- ThSr₂O₄ (Pbam), compare: mixture: RPBE against the same mixture RPBE energy relative to the mixture of competing phases -8 meV atom⁻¹
- Al₅Ga₄Yb₃ (P4/mmm), compare: mixture: RPBE against the same mixture RPBE energy relative to the mixture of competing phases 30 meV atom⁻¹
- Na2Si3O7 (C2/c), compare: mixture: RPBE against the same mixture RPBE energy relative to the mixture of competing phases 131 meV atom⁻¹
- BiZnO2Cl (P4mm), compare: mixture: RPBE against the same mixture RPBE energy relative to the mixture of competing phases 7 meV atom⁻¹